Simulation summary

LAK on r²SCAN geometries run on amorphous In-Zn oxide (In:Zn = 1:2), Zn atom (bonded to 4 O at 1.97 to 2.00 Å), defect-free, quenched sample 3 (remark: such values missed their lab check; a learned potential made the glass) finished: quadrupole coupling C_Q of ⁶⁷Zn = -15.9 MHz
hybrid DFT (HSE06) run on a regular In atom (as a self-trapping site) near the interface of amorphous HfO2 on amorphous In3GaZn2O8, 6.2 Å into the amorphous In3GaZn2O8 from interface 2, at a site bonded to 4 O (remark: one site in one model) finished: net spin moment (charge state 0) = 0.00 μB
r²SCAN-D4//ωB97X-D3(BJ) run on gas-phase dissociative ionization e⁻ + MnCp(CO)(NCMe) → Mn(CO)(NCMe)⁺ (rearranged) + Cp + 2 e⁻, NCMe: acetonitrile (remark: not checked against measurements; a ground state's spin is unsure) finished: thermochemical threshold energy at 0 K = 8.94 eV
rev-vdW-DF2 run on Ir(acac)3* on Ir(211) with 5.5 O* per nm², 1.82 nm² cell, acac: acetylacetonate (remark: the layer rearranges into a higher form than its reference, and a lower one may exist; the search may have missed a lower arrangement of the layer) finished: net Bader charge on the adsorbate = 0.36 e, work function change on adsorption = -2.16 eV, highest harmonic wavenumber of the adsorbate = 3114 cm-1